First-principles data

| compound | method | remark | thermochemical threshold at 0 K [eV] |
|---|---|---|---|
| gas-phase dissociative electron attachment e⁻ + ZnMe(iBu) → ZnMe⁻ + iBu | CCSD(T)//ωB97X-D3(BJ) | not checked against measurements | 2.30 |